According to PBEsol ΔSCF on r²SCAN+rVV10 geometries, a surface Hf atom (bonded to 5 O and N, and to O of the adsorbate; 1.2 Å below the adsorbate-free surface's top heavy atom) beside adsorbed atomic O on aminated (001)-oriented monoclinic HfO2 with surface densities of 3.8 nm⁻² for bridging NH2 and 3.8 nm⁻² for bridging OH (adsorbate coverage of 0.95 per nm²) (remark: its lab check passed, but had no case like this; the surface is metastable, as it has a lower form; at best metastable, as a reacted form is lower; a bond of the surface opens; less sure for a transition metal in a compound) has a core-level Hf 4f7/2 binding-energy shift (relative to the substrate's own line) of -0.32 eV.